Computed values

crystal	symmetry	system	functional	remark	total magnetic moment per cell [μ_B]	highest spin moment of any atom [μ_B]
GeSi2N4	No. 11	neutral Ge monovacancy, 28 atoms/cell	vdW-DF-cx	doubtful: the moment doesn't fit the electron count, so bands are partly filled on this k-mesh	3.75	0.813
InAl2GaO6	R3	neutral In vacancy, 40-atom cell	DFT (PBE)	-	3	0.429
Y2Se3	-	neutral Y vacancy in a sheet, 35-atom cell	vdW-DF-C09	-	3	0.664
In2AlP3	No. 156	neutral P monovacancy (next to 3 Al and 1 In), 24 atoms/cell	hybrid DFT (HSE06)	doubtful	0.500	0.034